crystal & space group & functional & remark & electron effective mass m* [m_e] \\
\hline
ordered Mg₀.₈Hg₀.₂O & No. 87 & AM05 & - & 0.29 \\
RbKZn2P2 & P-3m1 & TASK & - & 0.50 \\
BaSrSnTe₃ (barium strontium tin telluride) & No. 12 & r2SCAN & - & 0.30 \\
SnCu₂BaS₂Se₂ & No. 5 & PBEsol & - & 0.24 \\
Be₂PAt & No. 122 & PBEsol & - & 0.34 \\
TaZn₄PN₆ & No. 8 & r2SCAN & doubtful & 0.93 \\
ordered MgSi₀.₅Ge₀.₅As₂ & No. 82 & PBEsol & doubtful & 0.11 \\
GaNaSTe & No. 9 & PBEsol & - & 0.23 \\
AlGaBP₃ & No. 156 & AM05 & - & 0.40 \\
CdGe₃I₈ & No. 166 & rVV10 & - & 0.30 \\
ordered Sc₀.₅In₀.₂₅Al₀.₂₅N & No. 166 & LDA & - & 0.51 \\
ordered Cd₀.₇₅Zn₀.₂₅S₀.₇₅Te₀.₂₅ & No. 160 & r2SCAN & - & 0.14 \\